First-principles data

r2SCAN+rVV10 predicts that one Ta atom on free-standing monolayer 1H-MoSe2 with two neighbouring empty Se columns (at the transition state for passing through) has a perpendicular distance from the mid-plane of the sheet of 0.84 Å, a Bader charge of Ta of 1.05 e, a local magnetic moment on the Ta atom from Hirshfeld partitioning of 0.04 μB, a net spin magnetization of 1 μB, a minimum Ta–Mo separation of 2.46 Å and a minimum Ta–Se separation of 2.61 Å.
r2SCAN+rVV10 predicts that single C atom on free-standing 1H-WSe2 (monolayer), two Se vacancies, one per face, at the shortest possible distance (saddle-point configuration for penetration) (remark: bonds of the sheet break open) has a perpendicular distance to the sheet mid-plane of 0.01 Å, a Bader charge on C of -1.38 e, a m_C within the PAW augmentation sphere of 0.00 μB, a distance d(C–W) from the guest C to the sheet's closest W of 1.95 Å, a maximum atomic displacement in the sheet of 0.34 Å and a ΔE_def of the membrane of 1.67 eV.
r2SCAN+rVV10 gives an individual Ne atom on a defect-free, free-standing trigonal prismatic (1H) MoTe2 monolayer (saddle-point configuration for penetration) a perpendicular distance to the sheet mid-plane of 1.00 Å, a Bader charge on Ne of -0.17 e, a distance d(Ne–Mo) from the guest Ne to the sheet's closest Mo of 2.45 Å, a distance d(Ne–Te) from the guest Ne to the sheet's closest Te of 2.53 Å, a mean in-plane outward displacement of the nearest Mo atoms from the guest (pore widening) of 0.19 Å and a mean in-plane outward displacement of the nearest Te atoms from the guest (pore widening) of 0.37 Å.
r2SCAN+rVV10 gives one O atom on isolated single-layer graphene with a 6-atom vacancy of one ring (atom at the site where it lands) a perpendicular distance to the sheet mid-plane of 0.00 Å, a Bader charge on O of -0.95 e, a m_O within the PAW augmentation sphere of 0.00 μB, a distance d(O–C) from the guest O to the sheet's closest C of 1.46 Å, a maximum atomic displacement in the sheet of 0.28 Å and a total magnetic moment μ_tot (spin contribution) of 0.00 μB.